Q: What does optPBE-vdW give for a (010) slab of orthorhombic germanium(IV) sulfide (GeS2) (No. 43) (15.0 Å thick)?
A: The IP is 6.38 eV.

Task: estimate the PBEsol result for a neutral B self-interstitial (B_i) in orthorhombic WTiB2 (No. 26) (32 atoms per supercell).
Answer: average DOS within approximately ±0.4 eV of the Fermi level 0.233 states/eV per atom

Task: estimate the vdW-DF2 result for tetragonal ZrLaSi (No. 129).
Answer: average DOS within approximately ±0.4 eV of the Fermi level 1.216 states/eV per atom

Q: What does PBEsol give for a (100) slab of orthorhombic Zn2MgS2Se (No. 44) (7.8 Å thick)?
A: The electron affinity χ is 3.59 eV.

Q: What does HSE06 give for a neutral As vacancy defect (Vac_As) (next to 1 B) in orthorhombic Al2BAs3 (No. 44) (30 atoms per supercell)?
A: The calculated largest gap near EF is 1.095 eV and the calculated ε(lowest unoccupied) − ε(highest occupied) is 0.000 eV.

Task: estimate the BEEF-vdW result for hexagonal Ni2ScSi (No. 194).
Answer: average DOS within approximately ±0.4 eV of the Fermi level 0.534 states/eV per atom

Task: estimate the r2SCAN+rVV10 result for a Se atom occupying a Cu lattice site (Se_Cu) in copper(II) molybdate-III (1/4 substitution) (remark: not the ground state).
Answer: total magnetic moment per cell 1 μ_B and maximum local spin moment 0.500 μ_B

Q: What does PBEsol give for a neutral Cr vacancy defect (Vac_Cr) in rhombohedral HfGaCr3Se8 (No. 160) (26-atom supercell, referenced to the pure elements)?
A: The formation enthalpy is 2.58 eV.

Task: estimate the PET-MAD-S 1.6 (machine-learned potential) result for an As atom occupying a S lattice site (As_S) (site 3 of 5) in rhombohedral Sn2Pb2MgS5 (No. 160) (1/15 substitution).
Answer: energy of substitution 1.56 eV

Q: What does HISS give for monoclinic TcKO3 (No. 11)?
A: The calculated minimum direct energy gap is 3.455 eV and the hole eff. mass (directional harmonic avg.) is 4.850 m_0.

Task: estimate the r²SCAN result for a Na atom occupying a Hf lattice site (Na_Hf) in orthorhombic ordered Hf0.5Zr0.5N (No. 59) (1/8 substitution).
Answer: energy of substitution 2.97 eV

Q: What does r2SCAN+D3(BJ)-ATM give for monoclinic Cu3Pt (No. 12)?
A: The average DOS within approximately ±0.4 eV of the Fermi level is 0.299 states/eV per atom.